First-principles data

filled skutterudite EuFe4P12, (211) surface, top layer P, then EuFe (out of EuFe2) and P / r2SCAN meta-GGA / work function φ: 4.2 eV
hafnium silicide (Hf5Si3) (P63/mcm, hexagonal), (0001) surface, top layer a half layer of Hf, then Hf3Si3 / r2SCAN meta-GGA / work function φ: 3.4 eV